DFT results

We ran r²SCAN on Hf1 Mg1 N2 in No. 166 (at 10 GPa) and found that its change in volume is -4.426 %.